crystal & symmetry & method & result \\
\hline
NiW2C2 & Imm2 & r2SCAN meta-GGA & atomic volume 10 Å3/atom \\
Ni3MoAs3 & Pmm2 & r2SCAN+rVV10 & total magnetic moment per atom 0.0 Bohr magnetons per atom \\
Hf2HgSrO6 & Cmcm & HSE06 hybrid DFT & computed energy gap 3.6 eV \\
Y2SrSe4 & P2/c & r2SCAN meta-GGA & enthalpy of formation -2.3 eV/atom \\
BeSnBi2 & P-3m1 & r2SCAN+rVV10 & total magnetic moment per atom 0.0 Bohr magnetons per atom \\
NaHgAs & Fddd & r2SCAN+rVV10 & bulk modulus B 29 GPa \\
W2GeSi3 & Pmma & r2SCAN meta-GGA & total magnetic moment per atom 0.0 Bohr magnetons per atom \\
In2ZnSiN4 & Pna21 & r2SCAN meta-GGA & atomic volume 13 Å3/atom \\